{"formula": "double perovskite DyNbO6Sr2", "case": "point defect Eu_Dy, Δμ at the growth limit of lowest defect ΔH_f", "xc": "r2SCAN with HSE06 band edges", "formation energy (charge +2, Fermi level at VBM) [eV]": -2.19, "formation energy (charge +1, Fermi level at VBM) [eV]": -1.35, "formation energy (charge 0, Fermi level at VBM) [eV]": -0.05, "formation energy (charge -1, Fermi level at VBM) [eV]": 3.65}
{"formula": "anti-K2NiF4-type As2Ba4O", "case": "neutral point defect V_As, As-rich conditions", "xc": "r2SCAN+rVV10", "energy of formation [eV]": 3.56}
{"formula": "O12Pb4TiZr3", "sg": "P1", "case": "point defect V_O, Wyckoff site 1a, x = 0.5, y = 0.91, z = 0.01", "xc": "HSE06", "remark": "further charges may be stable", "(2+/0) charge transition level above the VBM [eV]": 2.90, "(2+/0) charge transition level below the CBM [eV]": 1.07}
{"formula": "BiSb7Te12", "sg": "C2/m", "case": "Eu on Bi's site, in the growth that favours it most", "xc": "r2SCAN+rVV10 with HSE06 band edges", "remark": "further charges may be stable", "formation energy with the Fermi level at midgap [eV]": 0.14}
{"formula": "monoclinic HfO2", "sg": "P21/c", "case": "Al_Hf–Sr_Hf", "xc": "PBE0", "E_b (isolated defects minus complex) for (Al_Hf–Sr_Hf)^{3-} from Al_Hf^{-} + Sr_Hf^{2-} [eV]": 0.20}
{"formula": "NiPt4", "sg": "I4/m", "xc": "r²SCAN", "shortest Pt–Pt bond length [angstrom]": 2.71, "nearest-neighbour bond length d(Ni–Pt) [angstrom]": 2.72}
{"formula": "Bi2O12PdSe4(1 0 0) surface", "sg": "P21/c", "case": "outermost layer O, subsurface BiO, from the bulk band edges", "xc": "r²SCAN", "electron affinity (EA) [eV]": 4.32}
{"formula": "2H-AlN", "case": "Ge_Al–Zr_Al", "xc": "HSE06", "defect magnetic moment μ in the q = +2 state [μ_B]": 0, "defect magnetic moment μ in the q = 0 state [μ_B]": 0, "defect magnetic moment μ in the q = -1 state [μ_B]": 1}
{"formula": "C6H6CuN8O4(1 0 -2) surface", "sg": "P21/c", "case": "outermost layer a half-occupied layer of H, subsurface a half-occupied layer of H and CH", "xc": "r2SCAN+rVV10", "H surface-atom displacement along the outward normal, referenced to the slab center [angstrom]": -0.03}
{"formula": "Zn2SnSiP4", "sg": "I-4", "case": "Sb on Sn's site", "xc": "r2SCAN with HSE06 band edges", "number of unpaired electrons (q = +1)": 0.00, "number of unpaired electrons (q = 0)": 1, "number of unpaired electrons (q = -1)": 0.00}
{"formula": "Al5Co6Si(0 2 1) surface", "sg": "Cmmm", "case": "outermost layer Al, subsurface Co and Al", "xc": "r²SCAN", "workfunction [eV]": 4.36}
{"formula": "chalcopyrite As2BeGe(1 0 1) surface", "case": "outermost layer a half-occupied layer of As, subsurface Be, from the bulk band edges", "xc": "HSE06", "electron affinity (EA) [eV]": 3.57}
{"formula": "Al1.5Sc0.5O3", "sg": "R-3c", "case": "randomly mixed alloy", "xc": "r²SCAN", "volume per atom [Å3/atom]": 9.3}
{"formula": "MgSiP2", "sg": "Pna21", "case": "P vacancy, site 4a at 0.1 0.15 0.4, in the growth that favours it most", "xc": "r2SCAN with HSE06 band edges", "remark": "further charges may be stable", "formation energy (charge +3, Fermi level at VBM) [eV]": 0.73, "formation energy (charge +2, Fermi level at VBM) [eV]": 1.15, "formation energy (charge +1, Fermi level at VBM) [eV]": 1.65, "formation energy (charge 0, Fermi level at VBM) [eV]": 2.83, "formation energy (charge -1, Fermi level at VBM) [eV]": 4.41}
{"formula": "BiInTe2", "sg": "R-3m", "case": "(10-11) surface, ending in half a plane of In over Te", "xc": "r2SCAN+rVV10", "workfunction [eV]": 4.13}
{"formula": "Mg2O8Pt3", "sg": "C2/m", "case": "point defect H_i", "xc": "DD-RSH-CAM", "(+/0) charge transition level above the VBM [eV]": 2.53, "(+/0) charge transition level below the CBM [eV]": 1.60, "(0/-) charge transition level above the VBM [eV]": 3.37, "(0/-) charge transition level below the CBM [eV]": 0.76}